DFT results

- Pt₃IrSb₈ (R3̄, #148): HSE06 computed band gap 0.0 eV
- lutetium(III) telluride (R3̄, #148), (112̄0) slab, 14.6 Å film: GGA-PBEsol computed band gap 0.8 eV